Calculated properties

hcp Ti, strained +1.5% in shear between [11-20] and [1-100] by GFN1-xTB (tight binding) -> elastic strain energy 0.796 meV atom⁻¹, τ_shear 0.936 GPa
SrAl2C2 (P-3m1, No. 164), (0001) in-plane biaxial strain of +1.6% by DFT (LDA) -> elastic strain energy 6.534 meV atom⁻¹, avg. in-plane stress (+ = tension) 4.716 GPa
Li2CdI4 (P-42m), +2.4% biaxial strain in the (001) plane, other dimensions held by DFT (LDA) -> elastic strain energy 3.631 meV atom⁻¹, avg. in-plane stress (+ = tension) 0.678 GPa
BeMgZn2S4 (P-42m, No. 111), (100) in-plane biaxial strain of -1% by DFT (r2SCAN) -> elastic strain energy 1.192 meV atom⁻¹, avg. in-plane stress (+ = tension) -1.023 GPa
InGa2Al3As6 (P3m1, No. 156), (0001) in-plane biaxial strain of +3% by PET-OMAD-S+D3(BJ) (machine-learned potential) -> elastic strain energy 18.17 meV atom⁻¹, avg. in-plane stress (+ = tension) 3.994 GPa
orthorhombic tridymite (SiO2) (C2221), +1% biaxial strain in the (100) plane by rigid-ion Morse (force field) -> elastic strain energy 0.862 meV atom⁻¹, avg. in-plane stress (+ = tension) 0.964 GPa
Ag3VTe4 (P-43m, No. 215), (110) in-plane biaxial strain of +2% by DFT-PBEsol -> elastic strain energy 2.470 meV atom⁻¹, avg. in-plane stress (+ = tension) 0.640 GPa
SnS2 (Fd-3m), -3.6% uniaxial strain along [001] by CHGNet 0.3.0 (machine-learned potential) -> elastic strain energy 1.554 meV atom⁻¹, uniaxial normal stress (compression negative) -0.488 GPa
Zn5S3SeTe (R3m), +3% biaxial strain in the (10-10) plane by r2SCAN+SOC -> elastic strain energy 14.68 meV atom⁻¹, avg. in-plane stress (+ = tension) 3.481 GPa
KB3S5 (P1, No. 1), uniaxial strain ε = -1.2% along [010] by DFT (r2SCAN) -> elastic strain energy 1.702 meV atom⁻¹, uniaxial normal stress (compression negative) -1.730 GPa
In3GaSe2S2 (R3m, No. 160), uniaxial strain ε = +1.5% along [11-20] by rVV10 -> elastic strain energy 1.113 meV atom⁻¹, uniaxial normal stress (compression negative) 0.851 GPa
CsRb2BiF6 (R3, No. 146), +1% (0001) biaxial strain, out-of-plane dimension fixed by PET-MAD-S 1.6 (machine-learned potential) -> elastic strain energy 1.064 meV atom⁻¹, avg. in-plane stress (+ = tension) 0.720 GPa
zinc-blende SiGe, (110) in-plane biaxial strain of +1.2% by GFN1-xTB (tight binding) -> elastic strain energy 2.968 meV atom⁻¹, avg. in-plane stress (+ = tension) 1.727 GPa
Ag4AuSn (C2, No. 5), [001] axis strained by -3.6%, remaining dimensions unchanged by BEEF-vdW (remark: doubtful) -> elastic strain energy 10.20 meV atom⁻¹
palmierite-type Ba3Nb2O8, (10-10) in-plane biaxial strain of -3% by r2SCAN+rVV10 -> elastic strain energy 15.78 meV atom⁻¹, avg. in-plane stress (+ = tension) -5.025 GPa
stannite Cu2CdSnSe4 (I-42m), -3.6% biaxial strain in the (100) plane by SOGGA -> elastic strain energy 11.97 meV atom⁻¹, avg. in-plane stress (+ = tension) -2.250 GPa
SiC (P3m1, No. 156), uniaxial strain ε = -1.5% along [11-20] by DFT-PBEsol -> elastic strain energy 3.469 meV atom⁻¹, uniaxial normal stress (compression negative) -7.240 GPa
ZrSn2S2Se4 (P3m1, No. 156), uniaxial strain ε = -2.4% along [0001] by r2SCAN+D3(BJ) -> elastic strain energy 1.499 meV atom⁻¹, uniaxial normal stress (compression negative) -0.829 GPa
K4IBrCl2F4 (Amm2), -3% biaxial strain in the (001) plane by DFT-PBEsol -> elastic strain energy 3.788 meV atom⁻¹, avg. in-plane stress (+ = tension) -0.767 GPa
B1 PbSe, strained +3.6% in shear between [001] and [110] by optB88-vdW -> elastic strain energy 2.012 meV atom⁻¹, τ_shear 0.601 GPa
InGaSSe (P63mc, No. 186), strained +2.25% in shear between [1-100] and [0001] by vdW-DF -> elastic strain energy 0.163 meV atom⁻¹, τ_shear 0.077 GPa
NbTe2Br2 (P-1, No. 2), (001) in-plane biaxial strain of +3% by rVV10 -> elastic strain energy 13.61 meV atom⁻¹, avg. in-plane stress (+ = tension) 2.296 GPa
Pb2GeSn (P3m1, No. 156), (0001) in-plane biaxial strain of -0.8% by PET-OMat-S (machine-learned potential) -> elastic strain energy 0.952 meV atom⁻¹, avg. in-plane stress (+ = tension) -0.519 GPa
CaSnO3 (R-3), -2% uniaxial strain along [11-20] by r2SCAN+D3(BJ)-ATM -> elastic strain energy 2.809 meV atom⁻¹, uniaxial normal stress (compression negative) -3.301 GPa